compound & symmetry & system & functional & remark & result \\
\hline
wurtzite ZnO & P63mc & Sb on Zn's site, charge +1, no free-carrier scattering, 1e20 defects/cm³ & r2SCAN + T-matrix and Boltzmann transport & this method missed its lab check on dopants that give free carriers; the longest shear waves are probably too slow & mean phonon-defect scattering rate from the mass change alone (0.5 THz) 0.0095 ns⁻¹; mean phonon-defect scattering rate from the mass change alone (1 THz) 0.16 ns⁻¹ \\
In$_5$IrLa & P4/mmm & geometry optimized at the r²SCAN level & LAK + Boltzmann transport with a constant mean free path & not checked against measurements & transverse orbital magnetoresistance Δρ/ρ (averaged over three axes, with field times mean free path at 100 T nm) 2.2 %; transverse orbital magnetoresistance Δρ/ρ (averaged over three axes, with field times mean free path at 1000 T nm) 46 %; longitudinal orbital magnetoresistance Δρ/ρ (averaged over three axes, with field times mean free path at 100 T nm) 0.64 %; longitudinal orbital magnetoresistance Δρ/ρ (averaged over three axes, with field times mean free path at 1000 T nm) 12 % \\
the gas-phase reaction POCl3 → PCl3 + O & - & - & PBE0-D3(BJ) & not checked against measurements & bond dissociation enthalpy at 298 K 503.5 kJ/mol; reaction entropy at 298 K and 1 bar 148 J/(mol K) \\
MoBr$_2$* → MoBr* + Br* on Mo$_3$Si(110) & - & - & non-spin-polarized r2SCAN+rVV10//rev-vdW-DF2 in VASP & the same calculation in rev-vdW-DF2 missed its lab check; these minima needn't be the lowest & forward barrier from the local minimum just before the transition state 0.450 eV; reverse barrier from the local minimum just after the transition state 0.108 eV \\